DFT results

r2SCAN run on Ti4MoN4 (titanium molybdenum nitride) (I4/m, #87) finished: E_form = -1.63 eV atom⁻¹
r2SCAN run on intermetallic CoPt8Cu2 (C2/m, #12) finished: E_form = -0.11 eV atom⁻¹
r2SCAN run on Ce3GeO8 (I-42m, #121) finished: E_form = -3.19 eV atom⁻¹
r2SCAN run on PbUV2O9 (lead uranium vanadium oxide) (P2_1/c, #14) finished: E_form = -2.62 eV atom⁻¹
r2SCAN run on TiRhIrAl (F-43m) finished: E_form = -1.06 eV atom⁻¹
r2SCAN run on PdNi3TiHf2As4 (Pm, #6) finished: E_form = -0.78 eV atom⁻¹
r2SCAN run on intermetallic CaLa5Mg6 (Cmmm, #65) finished: E_form = -0.11 eV atom⁻¹
r2SCAN run on Pd5AgSb (P4/mmm) finished: E_form = -0.23 eV atom⁻¹